film of AlAsO4 (01-12) (P3_121) on SiO2 (100) (I-42d), fit 2
functional: r2SCAN+rVV10
shortest distance across the interface: 1.59 Å

Fm-3m Cu(100) on Cmc21 Bi2GeO5(100)
functional: r2SCAN+rVV10
shortest distance across the interface: 1.92 Å
interface dipole Δ: 1.10 eV

film of Ga (111) (Cmce) on InAs (110) (F-43m)
functional: r2SCAN+rVV10
shortest distance across the interface: 2.43 Å
interface dipole Δ: -0.359 eV

film of Ag2F (10-10) (P-3m1) on CsGeI3 (11-20) (R3m)
functional: r2SCAN+rVV10
shortest distance across the interface: 1.79 Å
interface dipole Δ: 0.139 eV

film of Ni (111) (Fm-3m) on KNdS2 (0001) (R-3m)
functional: r2SCAN+rVV10
shortest distance across the interface: 3.18 Å
interface dipole Δ: 2.59 eV

film of VN (100) (Fm-3m) on Sb2Se3 (101) (Pnma)
functional: r2SCAN+rVV10
shortest distance across the interface: 2.61 Å
interface dipole Δ: -1.07 eV

I4/mmm TiAl3(101) on R-3m B(11-20)
functional: r2SCAN+rVV10
shortest distance across the interface: 2.13 Å
interface dipole Δ: 0.900 eV

film of Ta2C (01-11) (P-3m1) on CaGa4O7 (110) (C2/c), fit 2
functional: r2SCAN+rVV10
shortest distance across the interface: 1.83 Å
interface dipole Δ: 0.575 eV

film of Ca2AsI (0001) (R-3m) on Si (111) (Fd-3m)
functional: r2SCAN+rVV10
shortest distance across the interface: 2.58 Å

film of PtSi (100) (Pnma) on YCuO2 (11-20) (P6_3/mmc), fit 3
functional: r2SCAN+rVV10
shortest distance across the interface: 1.67 Å
interface dipole Δ: 2.70 eV

film of HoMg (110) (Pm-3m) on Ba2ZnO3 (001) (C2/c)
functional: r2SCAN+rVV10
shortest distance across the interface: 2.12 Å
interface dipole Δ: 2.77 eV

Fm-3m Ca(100) on I-42d CuPN2(110), fit 2
functional: r2SCAN+rVV10
shortest distance across the interface: 2.23 Å
interface dipole Δ: -2.47 eV

film of W2C (101) (Pbcn) on La2O2Te (101) (I4/mmm)
functional: r2SCAN+rVV10
shortest distance across the interface: 1.99 Å
interface dipole Δ: 3.29 eV

film of Ag (100) (Fm-3m) on Sr3Ti2O7 (001) (I4/mmm)
functional: r2SCAN+rVV10
shortest distance across the interface: 2.56 Å
interface dipole Δ: 1.85 eV

film of Y2C (0001) (R-3m) on WS2 (0001) (P6_3/mmc)
functional: r2SCAN+rVV10
shortest distance across the interface: 2.69 Å
interface dipole Δ: -0.812 eV

P63/mmc Sr(0001) on I4/mmm Ba4As2O(001)
functional: r2SCAN+rVV10
shortest distance across the interface: 3.12 Å
interface dipole Δ: 0.940 eV

film of Ta2C (0001) (P-3m1) on GdNbO4 (010) (C2/c)
functional: r2SCAN+rVV10
shortest distance across the interface: 2.04 Å
interface dipole Δ: 1.01 eV

Pm-3m VRh3(111) on P312 SrGeTeO6(11-20)
functional: r2SCAN+rVV10
shortest distance across the interface: 1.79 Å
interface dipole Δ: 0.197 eV

film of Co2MnGe (100) (Fm-3m) on PrOCl (001) (P4/nmm)
functional: r2SCAN+rVV10
shortest distance across the interface: 2.43 Å
interface dipole Δ: -0.0741 eV

film of PtSi (101) (Pnma) on GeTe (111) (Fm-3m)
functional: r2SCAN+rVV10
shortest distance across the interface: 2.40 Å
interface dipole Δ: 0.587 eV

film of ThSe (100) (Fm-3m) on ZnS (110) (F-43m)
functional: r2SCAN+rVV10
shortest distance across the interface: 2.66 Å
interface dipole Δ: -1.64 eV

film of TiW (110) (Fd-3m) [bcc (110)] on MgF2 (110) (P4_2/mnm)
functional: r2SCAN+rVV10
shortest distance across the interface: 2.05 Å
interface dipole Δ: 0.389 eV

film of Cu2ZnGeS4 (001) (I-42m) on Cu3NbS4 (100) (P-43m)
functional: r2SCAN+rVV10
shortest distance across the interface: 2.25 Å

film of W5Si3 (110) (I4/mcm) on SiO2 (01-11) (P3_221)
functional: r2SCAN+rVV10
shortest distance across the interface: 1.85 Å